{"compound": "CeH2P2O6", "space_group": "P-3m1, No. 164", "method": "HISS", "theoretical minimum direct band gap [eV]": 4.027}